Computed values

| crystal | symmetry | method | remark | result |
|---|---|---|---|---|
| NiCuLu2O5 | #26 | r2SCAN+U | - | largest atomic magnetic moment 1.19 μ_B; saturation magnetization 0.01 T; spin polarization ratio at the Fermi energy (absolute value) 49 %; min(E_non-FM) − E_FM -88 meV per magnetic atom |
| Ba3WInP4 | P21/c | r²SCAN | - | magnetic moment 0.00 μ_B/atom |
| Ti2Se | #129 | r²SCAN | the magnetic order is undecided | largest atomic magnetic moment 0.74 μ_B; saturation magnetization 0.21 T; spin polarization ratio at the Fermi energy (absolute value) 14 %; min(E_non-FM) − E_FM 0.0 meV per magnetic atom |
| Ni3NaO6 | #12 | r2SCAN+U+rVV10 | - | bulk modulus B_0 79 GPa |